DFT results

PET-MAD-S 1.6 (machine-learned potential) run on In3GaP3As [Pm], at 6 GPa finished: V/N = 23.0 Å^3/atom
PET-OMat-S (machine-learned potential) run on YRu2P2 [I4/mmm] finished: V/N = 15.7 Å^3/atom
SCAN run on chalcopyrite LiAlTe2 finished: V/N = 30.0 Å^3/atom
EAM (force field) run on Pd4Ag3Au [R-3m] finished: V/N = 15.7 Å^3/atom